crystal & space group & case & method & remark & result \\
\hline
interstitial O near the interface of amorphous Hf0.5Zr0.5O2 on amorphous SiO2 & - & 4.0 Å into the amorphous Hf0.5Zr0.5O2 from interface 1, bonded to 3 Hf + 1 O at charge +2, bonded to 1 Hf + 1 Si at charge -2 & r2SCAN & one site in one model; shallow levels aren't counted; includes a wider rearrangement of the stack; a charge that is stable in HSE06 wasn't tried in r2SCAN; the defect moves or rebonds away from this site; its depth differs with its charge & stable charge state at the VBM of amorphous Hf$_{0.5}$Zr$_{0.5}$O$_2$ 0.00 e; defect charge state with the Fermi level at the conduction band edge of amorphous Hf$_{0.5}$Zr$_{0.5}$O$_2$ -2 e \\
monoclinic zirconia & - & Ti$_{Zr}$ defect, net spin 1 μB at charge -1 and 2 μB at charge -2 & HISS & such barriers missed their lab check, and real ones can be far lower & classical barrier to electron trapping by the defect in charge state -1, from configuration-coordinate curves 0.08 eV; Marcus barrier for electron capture in charge state -1 0.08 eV \\
cubic IrAl & Pm$\bar{3}$m & vacancy-mediated Cu diffusion, on Al's site, paired with a vacancy of Al & optB86b-vdW on r2SCAN geometries & not checked against measurements; may not be converged with the cell's size & E$_b$(solute–vacancy), with E$_b$ > 0 for attraction -0.24 eV \\
GaP (gallium phosphide) & - & Ru$_{Ga}$ defect, charge +1, no free-carrier scattering & PBEsol (partly with r2SCAN force constants) + T-matrix and Boltzmann transport & the same calculation in r2SCAN missed its lab check on dopants that give free carriers; the defect's scattering is probably a little low; from a small supercell, whose images affect the defect strongly & lattice contribution to the thermal conductivity at 300 K with 1 × 10¹⁷ defects per cm³ 96.9 W/(m K); κ$_L$ at 300 K with 1 × 10¹⁸ defects/cm³ 96.4 W/(m K); κ$_L$ at 300 K with 1 × 10¹⁹ defects/cm³ 92.3 W/(m K); κ$_{ph}$ (T = 300 K, N$_{def}$ = 1 × 10²⁰ cm⁻³) 68.7 W/(m K); lattice part of the thermal conductivity at 300 K with 1 × 10²¹ defects per cm³ 32.4 W/(m K) \\
Ca-doped rocksalt ZnO with 16.7% of the cation sites substituted & - & stress-free, one quasi-random Zn40Ca8O48 cell & r2SCAN & not checked against measurements & unit-cell parameter a 4.359 Å \\
β-Si3N4(0001) with 6.0 NH2 and 6.0 NH per nm² & - & reaction Si-N-H* + AlMe3 → Si-N-AlMe2* + CH4 (next cycle's ligand exchange; following N-H* + SiCl4 → N-SiCl3* + HCl and then N-SiCl3* + NH3 → N-SiCl2(NH2)* + HCl and then N-SiCl2(NH2)* + NH3 → N-SiCl(NH2)2* + HCl and then N-SiCl(NH2)2* + NH3 → N-Si(NH2)3* + HCl; the grafted Si is bonded to one NH of the surface), 1.50 nm² cell & r2SCAN+rVV10 & - & slab HOMO energy vs. vacuum after reaction (any gas-phase product removed) -4.96 eV; slab LUMO energy relative to vacuum after the reaction step (any gaseous product removed) -0.98 eV; Δμ$_⊥$ per cell after the step vs. the surface before it (positive outward, any gas product removed) -0.52 e Å \\
gas-phase ligand exchange PtH2(MeCp)(CH3) + AlH3 → PtH3(MeCp) + AlH2(CH3) & - & - & PBE0-D3(BJ)//ωB97X-D3(BJ) & not checked against measurements; part of the path wasn't followed, so the barrier may be higher & H(TS) − ΣH(isolated starting reactants) at 298 K for step 2 of 2 on the singlet path -41.4 kJ/mol \\
alpha-alumina & R$\bar{3}$c & C$_{O}$ defect, net spin 2 μB at charge 0 and 1 μB at charge -1 & r2SCAN & - & ΔQ (0/-1) 1.47 amu^½ Å; peak atomic displacement for the 0/-1 charge-state pair 0.11 Å \\
gaseous ZrF4(py) & - & name: tetrafluoro(pyridine)zirconium & binary-encounter-Bethe (BEB) theory on G0W0 levels//ωB97X-D3(BJ) & not checked against measurements & maximum total ionisation cross section by electron impact 20.7 Å²; electron energy at which the ionization cross section peaks 93 eV \\
non-crystalline SnO$_2$ & - & reaction Sn-O + NH3 → Sn-NH2 + H-O of one molecule with one Sn-O bond, at one 2.07 Å bond picked as typical, with the attacked Sn bonded to 5 O, and the leaving O to 3 Sn at angles of 113° and 128° to the bond & PBE0-D3(BJ) on r2SCAN+rVV10 geometries & barely checked against measurements; a learned potential made the glass; other bonds change too; probably about 0.2 eV too low, to judge by coupled cluster on molecules; the search is unsure in glasses with a metal; the attacked bond doesn't fully break; includes a lasting rearrangement of the glass & E$_{TS}$ (vs. free gas + empty glass) 2.51 eV \\
cubic lanthanum oxide & - & Pd$_{i}$ defect & DD-RSH-CAM & a lower state may be missing; less sure for a partly filled d or f shell; r2SCAN misplaces the host's 4f levels; the host's gap may be too wide; this method missed its lab check & (4+/2+) defect level above the top of the valence band 1.79 eV; (4+/2+) defect level below the bottom of the conduction band 4.42 eV; (2+/1+) defect level above the top of the valence band 2.83 eV; (2+/1+) defect level below the bottom of the conduction band 3.38 eV; (1+/0) defect level above the top of the valence band 3.23 eV; donor ionization energy (1+/0) 2.99 eV \\
diamond cubic Si & Fd-3m & In on Si's site next to S on Si's site, charge 0, spin 1/2, about C3v symmetry, nucleus: Si with 4 Si at 2.35 to 2.36 Å, 3.86 Å from the atom with the most spin, mean of 3 alike & HSE06 & probably depends on the cell's size & atomic spin population (Voronoi partitioning) 0.008 electrons; integrated s spin density inside the atomic PAW sphere 0.001 electrons; p-projected spin magnetization within the atom's PAW sphere 0.001 electrons \\
α-Ga$_2$O$_3$ (R-3c) doped with F on 2.08% of the O sites (1.3×10²¹ cm⁻³) & - & periodic array of neutral dopants, at the undoped r2SCAN lattice, no spin-orbit coupling & LAK on r2SCAN geometries & not checked against measurements & number of free electrons donated by each dopant atom 1 \\
RhSi & Pnma & dissolved Ru, rich limits set by the pure elements or spontaneous vacancies, ignoring other compounds & r2SCAN & not checked against measurements & Q$_{int}$ (equilibrium, Rh-rich, from the most stable site) 3.86 eV; Q$_{int}$ (equilibrium, Si-rich, from the most stable site) 5.55 eV \\
reaction Ir(EtCp)(chd)* → Ir(EtCp)* + chd* on Ir(111) precovered with 5.0 O per nm² & - & 1.61 nm² cell, chd: 1,3-cyclohexadiene & harmonic transition-state theory on RPBE//rev-vdW-DF2 & the path may rise further; any barrier to entering the layer is left out; only an estimate, as no saddle converged; may be too fast, as any rise to the separated fragments isn't counted & log10 of the reactive sticking coefficient at 300 °C, neglecting site blocking by the layer -11.9 \\
trivalent Si center back-bonded to two Si atoms and one O atom near the Si(001)/Al$_2$O$_3$ interface & - & 0.6 Å into the Si from interface 2, the lower (001) face of Si against Al2O3, total charge 0, reaction: Si• + HCl → Si-Cl + H & r2SCAN & one path at one site in one model; an end point may not be fully relaxed; not checked against measurements & reaction energy ΔE$_r$ with non-interacting reactants and non-interacting products 0.31 eV \\
reaction Al(acac)Cl2* → AlCl2* + acac* on Al/Cu-terminated θ-CuAl2(101) & - & acac: acetylacetonate & rev-vdW-DF2 & DFT didn't follow the whole path & Al-O bond length in the transition state (breaking bond) 1.84 Å; rigid-slab imaginary frequency at the first-order saddle point, given as a positive number 38 cm-1; net QTAIM charge on the adsorbate in the transition state -0.46 e; zero-point energy correction to the forward activation energy -0.01 eV \\
InP (indium phosphide) & - & Ni$_{i}$ defect, charge +1, 1 unpaired electron & PBEsol & its small supercell probably lowers the symmetry; from a small supercell, whose images affect the defect strongly & nearest-neighbor Ni–P distance 2.27 Å; d(Ni–P) for the 2nd closest P atom 2.31 Å; distance between Ni and its 3rd closest P neighbor 2.35 Å; nearest-neighbor Ni–In distance 2.66 Å; interatomic distance r(Ni–In) to the 2nd through 3rd closest In atoms 2.72 Å \\
ZnS & F-43m & N on S's site at the S core of the 30° Shockley partial, Burgers vector 1/6⟨112⟩, line along ⟨110⟩, glide plane (111), core structure: glide set, unreconstructed, one defect per 15.2 Å of line & dielectric-dependent r2SCAN hybrid on r2SCAN geometries & the same calculation in r2SCAN missed its lab check in Si; only the best place tried, as it's hardly bound or is repelled; includes the potential of a charged line, which depends on the cell & E$_b$ to the dislocation (E$_b$ > 0 attractive), E$_F$ at midgap, q$_{core}$ = +1, q$_{bulk}$ = -1 -0.13 eV \\
non-crystalline HfAl$_2$O$_5$ & - & reaction Hf-O + H2 → Hf-H + H-O of one molecule with one Hf-O bond, at one 2.11 Å bond picked as typical, with the attacked Hf bonded to 7 O, and the leaving O to 2 Al and 1 Hf at angles of 100° and 101° to the bond & transition-state theory on r2SCAN+rVV10 & not checked against measurements; a learned potential made the glass; other bonds change too; the search is unsure in glasses with a metal; the attacked bond doesn't fully break; no tunnelling or back reaction & log10 of the rate constant in s⁻¹ from the pre-reaction complex at 400 °C 0.3; log10 of the reaction rate per bond in s⁻¹ at 400 °C, in equilibrium with the gas at 1 bar -13.8; log10 of the rate constant in s⁻¹ from the pre-reaction complex at 900 °C 5.4; log10 of the reaction rate per bond in s⁻¹ at 900 °C, in equilibrium with the gas at 1 bar -5.4 \\
amorphous Ga-Zn oxide (Ga:Zn = 1:1) & - & O atom (bonded to 1 Ga and 2 Zn; to 1 Ga and 3 Zn without the defect; 3.89 Å from the defect) at interstitial H (charge +1; as a hydroxyl; nearest metals Zn at 2.4 Å, Zn at 2.4 Å, Zn at 2.4 Å, Zn at 2.7 Å and Ga at 2.7 Å) & LAK on r2SCAN geometries & such values missed their lab check; a learned potential made the glass & oxygen-17 quadrupolar coupling C_Q -3.69 MHz \\
tetragonal Nb$_4$N$_3$ & I4/mmm & Au$_{Nb}$ defect, the lowest of the inequivalent sites, rich limits set by the pure elements or spontaneous vacancies, ignoring other compounds & r2SCAN & not checked against measurements & Au impurity formation energy in the Nb-rich limit, referenced to bulk Au 3.52 eV; Au impurity formation energy in the N-rich limit, referenced to bulk Au 1.89 eV \\
beta-gallium oxide & C2/m & (Li$_{Ga}$–H$_{i}$) defect complex, on the Ga site with 4 O neighbours at a mean 1.84 Å, net spin 1 μB at charge 0 and 0 μB at charge -1 & DD-r2SCAN & - & ΔQ (0/-1) 2.38 amu^½ Å; peak atomic displacement for the 0/-1 charge-state pair 0.20 Å \\
interstitial O defect in the near-interface region of an Al$_2$O$_3$/4H-SiC(0001) stack & - & 0.4 Å into the amorphous Al2O3 from interface 2, the C face, (000-1), of 4H-SiC against Al2O3, bonded to 1 C + 2 Si at charge +2, bonded to 1 Al + 1 C at charge -2 & TASK & one site in one model; one charge is only metastable; the same calculation in HSE06 missed its lab check & E$_t$ − E$_v$ (+1/0), 4H-SiC -0.55 eV \\
coherent Ir(111)/Ru(0001) interface doped with W & - & most stable site, one solute atom per 0.77 nm², matched at 1:1 surface cells, rotated by 0°, Ru strained by 0.5% and 0.5% & r2SCAN & an idealized interface, with no sites tried inside the Ru & shortest W–Ir interatomic distance involving the solute 2.69 Å; net Bader charge of the W solute 1.35 e; tungsten solute atomic volume from Voronoi analysis 14.0 Å^3 \\
α-cristobalite SiO$_2$(101) slab bearing 4.9 single silanols (≡Si-OH) per square nanometer of surface & - & band of the Si-O stretch of OH bonded to Si (mixed with the motion of the slab's own bonds; the higher in wavenumber of 2 such; 2 modes per cell) at the reacting site after the step O-SiMe3* + ZrCl4 → O-ZrCl3* + SiMe3Cl (earlier: SiMe3(NMe2) binds at O-H and loses NMe2 as HNMe2), 1.6 nm² cell & rev-vdW-DF2 & such values missed their lab check in r2SCAN+rVV10; the product may have lower forms & intensity-weighted mean harmonic frequency 958 cm-1 \\
trivalent Si center back-bonded to two Si atoms and one O atom near the Si(001)/HfO$_2$ interface & - & 0.6 Å into the Si from interface 2, the lower (001) face of Si against HfO2, total charge 0, reaction: Si• + HCl → Si-Cl + H & RPBE & one path at one site in one model; the released atom ends up bonded, not free; not checked against measurements & relative energy of the final state (zero: separated neutral dangling bond and HCl gas molecule) 0.61 eV \\
Ru(0001) surface with a 1/4 ML p(2×2) oxygen adlayer in hcp hollow sites & - & C atom (bonded to H and C, and to 2 Ru of the surface; one of 2 alike) of intact adsorbed C2H2, coverage 0.99 per nm² & RPBE ΔSCF on r2SCAN+rVV10 geometries & not checked against measurements & C 1s core-level shift relative to C bonded to H and C in gas-phase C$_2$H$_2$ (adsorbate-free surface's work function added) -2.81 eV \\
oxidative addition of CH$_3$OH to Rh(C$_2$H$_4$)(acac) in the gas phase, giving RhH(C$_2$H$_4$)(CH$_3$O)(acac) & - & acac: acetylacetonate & transition-state theory with Eckart tunneling on ωB97M-V//ωB97X-D3(BJ) & this method missed its lab check on rates; may be far slower at low pressure & log10(k$_∞$/cm³ molecule⁻¹ s⁻¹) at 100 °C -16.9; log10(k$_∞$/cm³ molecule⁻¹ s⁻¹) at 200 °C -16.5; log10(k$_∞$/cm³ molecule⁻¹ s⁻¹) at 300 °C -16.2; log10(k$_∞$/cm³ molecule⁻¹ s⁻¹) at 400 °C -15.9 \\
polar orthorhombic hafnium oxide & Pca2$_1$ & (Zr$_{Hf}$–O$_{i}$) defect complex, charge -1, spin 1/2, about C1 symmetry & HSE06 & this charge is never the stable one; the electron may be partly the host's own & total hafnium spin population -0.03 electrons; total oxygen spin population 1.01 electrons; total zirconium spin population 0.02 electrons \\
substitutional La on the Ti site in an a-HfO$_2$/a-SiO$_2$ stack between TiN(001) electrodes with an excess of 1.7 O per nm² & - & 0.6 Å from the electrode's outer plane at interface 1 (with the amorphous HfO2), at a site bonded to 5 N + 1 O, 8.6×10¹³ per cm² & LAK & one site in one model; not checked against measurements & formation energy at the electrode Fermi level, referenced to dhcp La and hcp Ti 3.32 eV \\
amorphous gallium-zinc oxide (5:1 Ga:Zn) & - & O atom (bonded to 2 Ga and 1 Zn; to 3 Ga and 1 Zn without the defect; 3.97 Å from the defect) at an O vacancy (charge 0; the missing O was bonded to 3 Ga; nearest metals Ga at 1.5 Å, Ga at 1.7 Å, Ga at 2.4 Å, Ga at 3.1 Å and Ga at 3.4 Å) & LAK on r2SCAN geometries & such values missed their lab check; a learned potential made the glass & oxygen-17 quadrupolar coupling C_Q 1.96 MHz \\